Calculated properties

Compound	Case	Functional	Remark	Eth (thermochemical, 0 K) [eV]
gas-phase dissociative attachment (e + Ru(CO)3(N2) → N2 + Ru(CO)3⁻)	-	CCSD(T)//ωB97X-D3(BJ)	not checked against measurements; some of this molecule's thresholds have a large triples correction	-0.92
gas-phase dissociative electron attachment e⁻ + B(OiPr) → B + OiPr⁻	-	r2SCAN-D4//ωB97X-D3(BJ)	not checked against measurements	4.47
gas-phase dissociative ionization e⁻ + AlH3(NCMe) → AlH3 + MeCN⁺ + 2 e⁻	NCMe: acetonitrile	PBE0-D3(BJ)//ωB97X-D3(BJ)	not checked against measurements	12.71
gas-phase DI channel e⁻ + PCl2(NCO) → 2e⁻ + PCl(NCO)⁺ + Cl	-	ωB97M-V//ωB97X-D3(BJ)	not checked against measurements	11.41
gas-phase dissociative ionization e⁻ + Mo(O)MeCl → MoOCl + CH3⁺ + 2 e⁻	-	CCSD(T)//ωB97X-D3(BJ)	not checked against measurements; some of this molecule's thresholds have a large triples correction	12.57
gas-phase DEA reaction CClBr3 + e⁻ → CClBr2⁻ + Br	-	ωB97M-V//ωB97X-D3(BJ)	not checked against measurements	0.01
gas-phase electron-impact dissociative ionization CH2F2 + e⁻ → F⁺ + CH2F + 2e⁻	-	r2SCAN-D4//ωB97X-D3(BJ)	-	22.46
the gas-phase dissociative ionization e⁻ + ZnHPh → ZnPh + H⁺ + 2 e⁻	-	r2SCAN-D4//ωB97X-D3(BJ)	not checked against measurements	16.89
gas-phase dissociative electron attachment e⁻ + Ru(dmbd) → Ru⁻ + dmbd	dmbd: 2,3-dimethylbutadiene	B2GP-PLYP-D3(BJ)//ωB97X-D3(BJ)	not checked against measurements; an atom's spin-orbit lowering may be too small	1.83
the gas-phase dissociative ionization e⁻ + InHCl2 → InHCl + Cl⁺ + 2 e⁻	-	ωB97M-V//ωB97X-D3(BJ)	not checked against measurements	16.94
the gas-phase dissociative ionization e⁻ + TaCl3(OH) → TaCl2(OH)⁺ + Cl + 2 e⁻	-	PBE0-D3(BJ)//ωB97X-D3(BJ)	not checked against measurements	11.44
gas-phase dissociative ionization e⁻ + SnCl(NMe2) → Sn(NMe2) + Cl⁺ + 2 e⁻	-	PBE0-D3(BJ)//ωB97X-D3(BJ)	not checked against measurements	17.08
the gas-phase dissociative electron attachment e⁻ + HfEtCl2 → HfCl2⁻ + C2H5	-	CCSD(T)//ωB97X-D3(BJ)	not checked against measurements	1.48
dissociative electron ionisation of an isolated PtCl(CO) molecule into PtCl⁺, neutral CO and 2 outgoing electrons	-	r2SCAN-D4//ωB97X-D3(BJ)	not checked against measurements	12.46
gas-phase dissociative electron attachment e⁻ + AlH2(NHMe) → AlH(NHMe) + H⁻	-	B2GP-PLYP-D3(BJ)//ωB97X-D3(BJ)	not checked against measurements	3.06
the gas-phase dissociative electron attachment e⁻ + BF3(NH3) → BF3⁻ + NH3	-	B2GP-PLYP-D3(BJ)//ωB97X-D3(BJ)	not checked against measurements	1.41
gas-phase dissociative attachment (e + W(OH)3 → OH + W(OH)2⁻)	-	ωB97M-V//ωB97X-D3(BJ)	not checked against measurements; a ground state's spin is unsure	3.72
electron-attachment-induced dissociation of gaseous AgH into Ag⁻ and a neutral hydrogen atom	-	B2GP-PLYP-D3(BJ)//ωB97X-D3(BJ)	not checked against measurements	1.00
gas-phase dissociative ionization e⁻ + ZrCl2(OtBu) → ZrCl2⁺ + OtBu + 2 e⁻	-	B2GP-PLYP-D3(BJ)//ωB97X-D3(BJ)	not checked against measurements	12.79
ion-pair production in the gas phase (e + SnCl(NH2) → Sn(NH2)⁺ + Cl⁻ + e)	-	r2SCAN-D4//ωB97X-D3(BJ)	not checked against measurements	7.27
the gas-phase dissociative electron attachment e⁻ + Sn(NMe2)2 → Sn(NMe2)⁻ + NMe2	-	r2SCAN-D4//ωB97X-D3(BJ)	not checked against measurements	1.58
gas-phase dissociative electron attachment e⁻ + ZrF2(NMe2) → ZrF(NMe2) + F⁻	-	r2SCAN-D4//ωB97X-D3(BJ)	not checked against measurements; a ground state's spin is unsure	3.70
fragmentation of gaseous HfO(OH) into HfO and OH⁻ upon electron capture	-	B2GP-PLYP-D3(BJ)//ωB97X-D3(BJ)	not checked against measurements	2.96
gas-phase DEA reaction B(O)H + e⁻ → BO + H⁻	-	CCSD(T)//ωB97X-D3(BJ)	not checked against measurements	4.02